Zr₂FeRu in No. 123
functional: r²SCAN
volume: 16.8 Å³/atom

Ba₄CuInS₆ in No. 14
functional: r2SCAN+rVV10
nearest neighbours (Cu–S): 2.29 Å
nearest neighbours (In–S): 2.45 Å
nearest neighbours (Ba–S): 3.02 Å

UHBrCl in R3m
functional: r2SCAN+rVV10
electron density of states mass: 12 m_e
effective density of conduction states at 300 K: 1.1e+21 per cm³
distance to the next conduction band of its spin: 0.00 eV
hole mass: 21 m_e
hole density of states mass: 18 m_e
effective density of valence states at 300 K: 1.9e+21 per cm³

ZnFeAlO₄ in No. 74
functional: r2SCAN+U
gap slope with pressure: -8.2 meV/GPa
computed gap slope with log volume: 1.62 eV
computed least direct gap slope with log volume: 1.74 eV
log moment slope with log volume: 0.02
hydrostatic bulk modulus: 196 GPa

Ca7La4Ge6 in C2/m
functional: r²SCAN
formation energy: -0.71 eV/atom

Ruddlesden–Popper Li₂La₂Ti₃O₁₀
functional: r²SCAN
computed least direct gap slope with log volume: 0.77 eV
hydrostatic bulk modulus: 117 GPa

KGaSe₂ in No. 15
functional: r2SCAN+rVV10
electron density of states mass: 0.25 m_e
effective density of conduction states at 300 K: 3.1e+18 per cm³
distance to the next conduction band: 0.32 eV
hole mass: 1.6 m_e
hole density of states mass: 3.1 m_e
effective density of valence states at 300 K: 1.4e+20 per cm³

YScCu₄ in No. 216
functional: r²SCAN
volume: 15.8 Å³/atom